Crystal & Space group & System & Theory & Remark & Result \\
\hline
IrGeSe & P-1 & neutral Ge-on-Ir antisite, 36-atom cell, from the pure elements & DFT-HSE06 & doubtful: it includes the strain energy of another functional's geometry & energy of formation 3.34 eV \\
Ga$_{2}$PdY & #63 & Cd at the Ga position, 1 out of 16 & DFT-PBEsol & - & substitution energy E$_{sub}$ 0.83 eV \\
GaAgP$_{2}$S$_{6}$ & #5 & sheet, 2-layer-thick film & rVV10 & - & electron affinity 5.01 eV \\
Hf$_{2}$CSn & #160 & - & DFT-r2SCAN & - & average volume per atom 17.4 Å^3/atom \\